Calculated properties

* Ca2GeSi (Amm2): DFT-r2SCAN states at the Fermi level per eV per atom of its element (Ca 3d) 0.39, states at the Fermi level per eV per atom of its element (Ge 4s) 0.030, states at the Fermi level per eV per atom of its element (Ge 4p) 0.20, states at the Fermi level per eV per atom of its element (Si 3p) 0.20
* LaCu3Al2 (Cmcm, No. 63): DFT-r2SCAN states at the Fermi level per eV per atom of its element (La 5d) 0.86, states at the Fermi level per eV per atom of its element (La 4f) 0.092, states at the Fermi level per eV per atom of its element (Cu 3d) 0.096, states at the Fermi level per eV per atom of its element (Al 3p) 0.41
* Zr4CuP (P4/mcc): DFT-r2SCAN states at the Fermi level per eV per atom of its element (Zr 4d) 0.96, states at the Fermi level per eV per atom of its element (Cu 3d) 0.16, states at the Fermi level per eV per atom of its element (P 3p) 0.13
* Sr2Pt3Si5 (Ibam): DFT-r2SCAN states at the Fermi level per eV per atom of its element (Sr 4d) 0.26, states at the Fermi level per eV per atom of its element (Pt 5d) 0.17, states at the Fermi level per eV per atom of its element (Si 3p) 0.27